formula  symmetry  system  functional  remark  result
NiPtTi$_{2}$Si$_{4}$  Pm  -  r²SCAN  doubtful: it includes the strain energy of another functional's geometry  E$_{f}$ -0.49 eV per atom
Ru$_{4}$Mn$_{2}$NbTa  R$\bar{3}$m  -  GGA-PBE  -  N(E) within ~0.2 eV of E$_{F}$ 0.751 states/eV per atom; spin polarization ratio near the Fermi energy 71.30 %; largest local magnetic moment (spin contribution) 3.471 μB
iron thiogallate (FeGa$_{2}$S$_{4}$)  -  nanosheet, +2.25% in-plane biaxial strain  GGA-PBEsol  -  E$_{vac}$ − E$_{F}$ 4.42 eV
C16 FeZr$_{2}$  -  shear strain of +2.25% between the [001] and [110] directions  LDA  -  N(E) within ~0.2 eV of E$_{F}$ 1.006 states/eV per atom; total energy per atom referenced to zero strain 0.764 meV atom⁻¹; shear stress 0.602 GPa
GaAlAs$_{2}$  P3m1  -  GGA-PBE  -  hole effective mass (harmonic mean over directions) 0.143 m₀
VTaN$_{2}$  P3m1  uniaxially strained by -3% along [0001]  PET-OMat-S (machine-learned potential)  -  mean atomic volume 11.3 Å^3/atom
B2 MgAu  Pm-3m  -  GGA-PBEsol  -  N(E) within ~0.2 eV of E$_{F}$ 0.282 states/eV per atom; average v$_{F}$ 13.43 10⁵ m/s; G$_{H}$ 32.77 GPa; E$_{VRH}$ 88.01 GPa; second-order elastic constant C$_{11}$ 111.5 GPa; second-order elastic constant C$_{12}$ 84.26 GPa
Y3AlN4  Cmmm  Immm order with 42% unlike pairs  PET-MAD-S 1.6 (machine-learned potential)  -  E$_{f}$ -1.64 eV per atom
AlBNP  P3m1  -1% biaxial strain parallel to (0001)  GGA-PBEsol  -  softest optical mode frequency at q = 0 (negative if unstable) 179.1 cm^-1
AlGa$_{5}$N$_{6}$  R3  uniaxially strained by +1% along [0001]  LDA  -  hole effective mass (harmonic mean over directions) 0.519 m₀
CuPt  I4$_{1}$/amd  lattice parameters set to NiCu values  GGA-PBEsol  -  N(E) within ~0.2 eV of E$_{F}$ 0.663 states/eV per atom; average v$_{F}$ 3.417 10⁵ m/s
scandium aluminate (ScAlO$_{3}$)  R3c  lattice parameters set to InAlO$_{3}$ values  r²SCAN  -  theoretical E$_{g}$^dir 5.305 eV
Fe3Co2Ni7  P-4m2  -  SevenNet-0 (machine-learned potential)  -  E$_{f}$ -0.02 eV per atom
Al3B3N4P2  P3m1  -  rev-vdW-DF2  -  unit-cell parameter a 2.949 Å; lattice parameter c 21.25 Å; density 2.399 g/cc; mean nearest-neighbor separation 1.812 Å
Co$_{2}$Ta  I4/mmm  pressure: 9 GPa  GGA-PBEsol  -  N(E) within ~0.2 eV of E$_{F}$ 1.623 states/eV per atom; average v$_{F}$ 1.640 10⁵ m/s; spin polarization ratio near the Fermi energy -68.43 %; largest local magnetic moment (spin contribution) 0.793 μB
Sn$_{3}$Pb$_{3}$STe$_{5}$  Pmmm  -  r²SCAN  -  unit-cell parameter a 4.498 Å; cell parameter along the b axis 6.400 Å; lattice parameter c 13.50 Å; density 7.040 g/cc; mean nearest-neighbor separation 3.144 Å; shortest Te–X distance (X in the first shell) 3.169 Å
Zr$_{5}$Se$_{6}$Te$_{4}$  P3m1  -  SevenNet-0 (machine-learned potential)  doubtful: it includes the strain energy of another functional's geometry  E$_{f}$ -1.15 eV per atom
anti-K2NiF4-type Ba$_{4}$As$_{2}$O  -  -  HSE06@PBE  -  theoretical E$_{g}$^dir 1.266 eV
MoW  R$\bar{3}$m  -  SCAN  -  N(E) within ~0.2 eV of E$_{F}$ 0.697 states/eV per atom
CuRuCo  I4mm  -  GGA-PBE  -  net magnetization 0.17 Bohr magnetons per atom
Hf$_{2}$SeTe$_{3}$  P3m1  lattice parameters set to Mo$_{2}$SeTe$_{3}$ values  PBE+D3(BJ)  -  mean nearest-neighbor separation 2.764 Å; mean Hf-site bond distance (CN = 6) 2.788 Å
YTaO4  P-4m2  at 4.5 GPa  GGA-PBEsol  doubtful  effective mass of electrons 0.64 m₀
VFeNaO$_{4}$  Cmcm  -  PBE+U  -  net magnetization 0.00 Bohr magnetons per atom
TaGe  P6$_{3}$/mmc  -  r²SCAN  -  N(E) within ~0.2 eV of E$_{F}$ 0.777 states/eV per atom; average v$_{F}$ 4.418 10⁵ m/s